Calculated properties

Calculations on ZrTa₅C₆ (#164) with GGA-PBEsol yield a min. optical phonon freq. at Γ (imag. as negative) of 81.39 1/cm, a ρab (phonon-limited, 300 K) of 19.27 μΩ cm, a phonon-induced electrical resistivity in the c direction at 300 K of 20.37 μΩ cm, an e-ph coupling constant of 0.674 and a mean free path of electrons at 300 K of 4.962 nm. With GGA-PBEsol, we obtain for SbRh₃ (#221) ((001)-plane biaxial strain: +1.2%) a min. optical phonon freq. at Γ (imag. as negative) of 113.2 1/cm.